Calculated properties

rev-vdW-DF2//r²SCAN+rVV10 gives the reaction O-Ta(NMe2)3(OH)* + H2O → O-Ta(NMe2)2(OH)2* + HNMe2 (co-reactant's ligand exchange; following O-H* + Ta(NMe2)5 → O-Ta(NMe2)4* + HNMe2 and then O-Ta(NMe2)4* + H2O → O-Ta(NMe2)3(OH)* + HNMe2; the grafted Ta is bonded to one O of the surface) on α-cristobalite SiO2(101) with 4.9 single silanols per nm² (1.63 nm² cell) (remark: r2SCAN+rVV10 missed its lab check on barriers) an activation barrier (from the adsorbed state) of 0.54 eV, a transition-state energy (relative to the separated reactants) of -0.43 eV, a reverse barrier (from the adsorbed products) of 1.04 eV and an overall barrier (largest rise from any state to a later one, desorption included) of 0.99 eV.